compound	symmetry	theory	theoretical electronic band gap [eV]
Cs2CuPBr6	P4/mmm	WC	0.0